Relaxed structures from a DFT study of Cr on Ga's site in GaSb (F-43m)

They can include metastable forms and reference structures, such as a clean host or a free molecule. Learned potentials proposed many of the starting structures, and made any amorphous part.

The perfect supercell (108 Ga and 108 Sb atoms), relaxed in r2SCAN:
216
Lattice="0.0002 0 -18.3959 18.3976 0 -0.0002 0 -18.3979 0" pbc="T T T"
Sb 1.533 -16.864 -16.863
Sb 7.665 -16.864 -16.864
Sb 13.798 -16.864 -16.864
Sb 4.599 -13.798 -16.864
Sb 10.732 -13.798 -16.864
Sb 16.864 -13.798 -16.864
Sb 1.533 -10.732 -16.863
Sb 7.665 -10.732 -16.864
Sb 13.798 -10.732 -16.864
Sb 4.599 -7.665 -16.864
Sb 10.732 -7.665 -16.864
Sb 16.864 -7.665 -16.864
Sb 1.533 -4.599 -16.863
Sb 7.665 -4.599 -16.864
Sb 13.798 -4.599 -16.864
Sb 4.599 -1.533 -16.864
Sb 10.732 -1.533 -16.864
Sb 16.864 -1.533 -16.864
Ga 0.001 -15.332 -15.329
Ga 6.133 -15.332 -15.329
Ga 12.266 -15.332 -15.33
Ga 3.067 -12.266 -15.329
Ga 9.2 -12.266 -15.329
Ga 15.332 -12.266 -15.33
Ga 0.001 -9.2 -15.329
Ga 6.133 -9.2 -15.329
Ga 12.266 -9.2 -15.33
Ga 3.067 -6.133 -15.329
Ga 9.2 -6.133 -15.329
Ga 15.332 -6.133 -15.33
Ga 0.001 -3.067 -15.329
Ga 6.133 -3.067 -15.329
Ga 12.266 -3.067 -15.33
Ga 3.067 -0.001 -15.329
Ga 9.2 -0.001 -15.329
Ga 15.332 -0.001 -15.33
Sb 4.599 -16.864 -13.798
Sb 10.732 -16.864 -13.798
Sb 16.864 -16.864 -13.798
Sb 1.533 -13.798 -13.797
Sb 7.665 -13.798 -13.798
Sb 13.798 -13.798 -13.798
Sb 4.599 -10.732 -13.798
Sb 10.732 -10.732 -13.798
Sb 16.864 -10.732 -13.798
Sb 1.533 -7.665 -13.797
Sb 7.665 -7.665 -13.798
Sb 13.798 -7.665 -13.798
Sb 4.599 -4.599 -13.798
Sb 10.732 -4.599 -13.798
Sb 16.864 -4.599 -13.798
Sb 1.533 -1.533 -13.797
Sb 7.665 -1.533 -13.798
Sb 13.798 -1.533 -13.798
Ga 3.067 -15.332 -12.263
Ga 9.2 -15.332 -12.263
Ga 15.332 -15.332 -12.264
Ga 0.001 -12.266 -12.263
Ga 6.133 -12.266 -12.263
Ga 12.266 -12.266 -12.264
Ga 3.067 -9.2 -12.263
Ga 9.2 -9.2 -12.263
Ga 15.332 -9.2 -12.264
Ga 0.001 -6.133 -12.263
Ga 6.133 -6.133 -12.263
Ga 12.266 -6.133 -12.264
Ga 3.067 -3.067 -12.263
Ga 9.2 -3.067 -12.263
Ga 15.332 -3.067 -12.264
Ga 0.001 -0.001 -12.263
Ga 6.133 -0.001 -12.263
Ga 12.266 -0.001 -12.264
Sb 1.533 -16.864 -10.732
Sb 7.665 -16.864 -10.732
Sb 13.798 -16.864 -10.732
Sb 4.599 -13.798 -10.732
Sb 10.732 -13.798 -10.732
Sb 16.864 -13.798 -10.732
Sb 1.533 -10.732 -10.732
Sb 7.665 -10.732 -10.732
Sb 13.798 -10.732 -10.732
Sb 4.599 -7.665 -10.732
Sb 10.732 -7.665 -10.732
Sb 16.864 -7.665 -10.732
Sb 1.533 -4.599 -10.732
Sb 7.665 -4.599 -10.732
Sb 13.798 -4.599 -10.732
Sb 4.599 -1.533 -10.732
Sb 10.732 -1.533 -10.732
Sb 16.864 -1.533 -10.732
Ga 0.001 -15.332 -9.197
Ga 6.133 -15.332 -9.197
Ga 12.266 -15.332 -9.198
Ga 3.067 -12.266 -9.197
Ga 9.199 -12.266 -9.198
Ga 15.332 -12.266 -9.198
Ga 0.001 -9.2 -9.197
Ga 6.133 -9.2 -9.197
Ga 12.266 -9.2 -9.198
Ga 3.067 -6.133 -9.197
Ga 9.199 -6.133 -9.198
Ga 15.332 -6.133 -9.198
Ga 0.001 -3.067 -9.197
Ga 6.133 -3.067 -9.197
Ga 12.266 -3.067 -9.198
Ga 3.067 -0.001 -9.197
Ga 9.199 -0.001 -9.198
Ga 15.332 -0.001 -9.198
Sb 4.599 -16.864 -7.666
Sb 10.731 -16.864 -7.666
Sb 16.864 -16.864 -7.666
Sb 1.533 -13.798 -7.666
Sb 7.665 -13.798 -7.666
Sb 13.798 -13.798 -7.666
Sb 4.599 -10.732 -7.666
Sb 10.731 -10.732 -7.666
Sb 16.864 -10.732 -7.666
Sb 1.533 -7.665 -7.666
Sb 7.665 -7.665 -7.666
Sb 13.798 -7.665 -7.666
Sb 4.599 -4.599 -7.666
Sb 10.731 -4.599 -7.666
Sb 16.864 -4.599 -7.666
Sb 1.533 -1.533 -7.666
Sb 7.665 -1.533 -7.666
Sb 13.798 -1.533 -7.666
Ga 3.067 -15.332 -6.131
Ga 9.199 -15.332 -6.132
Ga 15.332 -15.332 -6.132
Ga 0.001 -12.266 -6.131
Ga 6.133 -12.266 -6.131
Ga 12.266 -12.266 -6.132
Ga 3.067 -9.2 -6.131
Ga 9.199 -9.2 -6.132
Ga 15.332 -9.2 -6.132
Ga 0.001 -6.133 -6.131
Ga 6.133 -6.133 -6.131
Ga 12.266 -6.133 -6.132
Ga 3.067 -3.067 -6.131
Ga 9.199 -3.067 -6.132
Ga 15.332 -3.067 -6.132
Ga 0.001 -0.001 -6.131
Ga 6.133 -0.001 -6.131
Ga 12.266 -0.001 -6.132
Sb 1.533 -16.864 -4.6
Sb 7.665 -16.864 -4.6
Sb 13.798 -16.864 -4.6
Sb 4.599 -13.798 -4.6
Sb 10.731 -13.798 -4.6
Sb 16.864 -13.798 -4.6
Sb 1.533 -10.732 -4.6
Sb 7.665 -10.732 -4.6
Sb 13.798 -10.732 -4.6
Sb 4.599 -7.665 -4.6
Sb 10.731 -7.665 -4.6
Sb 16.864 -7.665 -4.6
Sb 1.533 -4.599 -4.6
Sb 7.665 -4.599 -4.6
Sb 13.798 -4.599 -4.6
Sb 4.599 -1.533 -4.6
Sb 10.731 -1.533 -4.6
Sb 16.864 -1.533 -4.6
Ga 0.001 -15.332 -3.065
Ga 6.133 -15.332 -3.066
Ga 12.266 -15.332 -3.066
Ga 3.067 -12.266 -3.065
Ga 9.199 -12.266 -3.066
Ga 15.332 -12.266 -3.066
Ga 0.001 -9.2 -3.065
Ga 6.133 -9.2 -3.066
Ga 12.266 -9.2 -3.066
Ga 3.067 -6.133 -3.065
Ga 9.199 -6.133 -3.066
Ga 15.332 -6.133 -3.066
Ga 0.001 -3.067 -3.065
Ga 6.133 -3.067 -3.066
Ga 12.266 -3.067 -3.066
Ga 3.067 -0.001 -3.065
Ga 9.199 -0.001 -3.066
Ga 15.332 -0.001 -3.066
Sb 4.599 -16.864 -1.534
Sb 10.731 -16.864 -1.534
Sb 16.864 -16.864 -1.534
Sb 1.533 -13.798 -1.534
Sb 7.665 -13.798 -1.534
Sb 13.798 -13.798 -1.534
Sb 4.599 -10.732 -1.534
Sb 10.731 -10.732 -1.534
Sb 16.864 -10.732 -1.534
Sb 1.533 -7.665 -1.534
Sb 7.665 -7.665 -1.534
Sb 13.798 -7.665 -1.534
Sb 4.599 -4.599 -1.534
Sb 10.731 -4.599 -1.534
Sb 16.864 -4.599 -1.534
Sb 1.533 -1.533 -1.534
Sb 7.665 -1.533 -1.534
Sb 13.798 -1.533 -1.534
Ga 3.067 -15.332 0.001
Ga 9.199 -15.332 0
Ga 15.332 -15.332 0
Ga 0.001 -12.266 0.001
Ga 6.133 -12.266 0
Ga 12.266 -12.266 0
Ga 3.067 -9.2 0.001
Ga 9.199 -9.2 0
Ga 15.332 -9.2 0
Ga 0.001 -6.133 0.001
Ga 6.133 -6.133 0
Ga 12.266 -6.133 0
Ga 3.067 -3.067 0.001
Ga 9.199 -3.067 0
Ga 15.332 -3.067 0
Ga 0.001 -0.001 0.001
Ga 6.133 -0.001 0
Ga 12.266 -0.001 0
